[PBEsol] GaBP2 (P3m1, no. 156) (remark: doubtful): direction-averaged optical dielectric constant = 10.50, n∞ (orientational average) = 3.240
[MACE-MPA-0 (machine-learned potential)] PtFe5 (Cmmm): bulk modulus B = 197 GPa